MnPS3 (manganese thiophosphate) (space group C2/m, No. 12)
functional: r²SCAN+rVV10, averaged at 300 K
avg. m_h*: 2.22 mₑ

InPt2Y2 (space group P4/mbm, No. 127)
functional: r²SCAN, for the best-conducting or the mean polarisation
energy of the lowest-lying plasmon mode for the most conducting or the mean polarization: 12.95 eV